First-principles data

LDA run on Sn3Pt2S10 (C2/m) (remark: doubtful: it includes the strain energy of another functional's geometry) finished: heat of formation = -0.54 eV atom⁻¹
LDA run on Na₄GaI₅ (C2/m) (remark: doubtful: it includes the strain energy of another functional's geometry) finished: heat of formation = -1.30 eV atom⁻¹
r2SCAN run on Mg₆GeO₈ (Fm3̄m) finished: heat of formation = -2.77 eV atom⁻¹
r2SCAN run on Sr₂Pt₄Zn₃Al (P4̄m2) finished: heat of formation = -0.83 eV atom⁻¹
rev-vdW-DF2 run on AgSeO₃ (P1̄), 2D sheet, 1 layer finished: heat of formation = -0.51 eV atom⁻¹
PBEsol run on BaSrGe2 (Pmc21) finished: heat of formation = -0.64 eV atom⁻¹
PBEsol run on Mg₃CdHg₄Se₈ (C2) finished: heat of formation = -0.57 eV atom⁻¹
PBEsol run on Ag₃Cu₂ (P4mm) finished: heat of formation = 0.06 eV atom⁻¹
r2SCAN run on PtSeS (P2/m) (remark: doubtful: it includes the strain energy of another functional's geometry) finished: heat of formation = -0.45 eV atom⁻¹
r2SCAN run on NbV3O10 (Pm) finished: heat of formation = -2.55 eV atom⁻¹
OFR2 run on Hf2MoSi2 (P4/mbm) finished: heat of formation = -0.77 eV atom⁻¹
MACE-MPA-0+D3(BJ) (machine-learned potential) run on Ba₃SrPBr₅ (Imm2) finished: heat of formation = -2.17 eV atom⁻¹
LDA run on Ta₂CrSe₄Te₂ (P3m1) (remark: not the ground state; doubtful: it includes the strain energy of another functional's geometry) finished: heat of formation = -0.52 eV atom⁻¹
PET-OMAD-S (machine-learned potential) run on Nb₆TeSe (Pm3̄) finished: heat of formation = -0.21 eV atom⁻¹
r2SCAN run on La2CeSn3Bi6 (C2/m) finished: heat of formation = -0.53 eV atom⁻¹
MACE-MPA-0 (machine-learned potential) run on Cd₆TeSe₅ (P1) finished: heat of formation = -0.49 eV atom⁻¹
HSE06 run on Y3PtPd2In3 (P-62m) (remark: doubtful: it includes the strain energy of another functional's geometry) finished: heat of formation = -1.04 eV atom⁻¹
r2SCAN run on SrAg₂Al₂ (I4/mmm) finished: heat of formation = -0.25 eV atom⁻¹
r2SCAN run on La₂WMoC₃ (Cm) finished: heat of formation = -0.30 eV atom⁻¹
PBEsol run on Cu₄Bi₄Hf₂O₈Se₃S (Amm2) finished: heat of formation = -1.44 eV atom⁻¹
PBEsol run on PbTiO₃ (P2₁/m) (remark: doubtful: it includes the strain energy of another functional's geometry) finished: heat of formation = -2.26 eV atom⁻¹ [experiment: PbTiO3 (macedonite, P4mm): formation enthalpy = -1198.7 kJ/mol (298.15 K)]
HSE06 run on Y₆Al₂O (Fm3̄m) (remark: doubtful: it includes the strain energy of another functional's geometry) finished: heat of formation = -0.85 eV atom⁻¹
PET-OMAD-S+D3(BJ) (machine-learned potential) run on InGa₂Te₃ (C2/m), 2D sheet, 1 layer finished: heat of formation = -0.11 eV atom⁻¹
r2SCAN run on WSTe (F4̄3m) finished: heat of formation = -0.45 eV atom⁻¹
LDA run on CsNaZnS₂ (C2/c) (remark: doubtful: it includes the strain energy of another functional's geometry) finished: heat of formation = -1.12 eV atom⁻¹
r²SCAN+rVV10 run on Sc₄Co₂Cu (R3̄m) finished: heat of formation = -0.17 eV atom⁻¹
LDA run on Ca₂Mg₂SiGe (Imma) (remark: doubtful: it includes the strain energy of another functional's geometry) finished: heat of formation = -0.56 eV atom⁻¹
SCAN+rVV10 run on Hf₂TaSe₆ (R3̄) finished: heat of formation = -1.21 eV atom⁻¹
r²SCAN+SOC run on ZrRhCuSi₂ (I4̄m2) finished: heat of formation = -0.78 eV atom⁻¹
PBEsol run on Pd₄Te (Fdd2) finished: heat of formation = -0.21 eV atom⁻¹
PET-MAD-S 1.6+D3(BJ) (machine-learned potential) run on Li₂ZnSiSe₂Te₂ (C2) finished: heat of formation = -0.80 eV atom⁻¹
r²SCAN+D3(BJ)-ATM run on Ca₃LaGe₂ (Pmc2₁) (remark: doubtful: it includes the strain energy of another functional's geometry) finished: heat of formation = -0.70 eV atom⁻¹